Calculated properties

crystal; space group; system; functional; theoretical VBM–CBM gap [eV]
BaPtGa; P4/nmm; (100) surface, 6.9 Å film; HSE12s; 0.0
Pt6Cu5As (001) surface; Immm; 5.9 Å film; HSE06 hybrid DFT; 0.0
Li2Ba2BiSb; Imma; -; HSE06 hybrid DFT; 0.7
Ca6Pt5Ag (010) surface; Cmmm; 7.3 Å film; HSE06 hybrid DFT; 0.0
Y2ScIn2 (100) surface; P4/mbm; 7.8 Å film; r2SCAN+D3(BJ); 0.0
ZrAgAl; Cmcm; (110) surface, 9.1 Å film; HSE06 hybrid DFT; 0.0
Ti4Nb4Mo4CoCu3; P-43m; -; HSE06 hybrid DFT; 0.0
BaSr4Ca8; C2/m; -; HISS; 0.0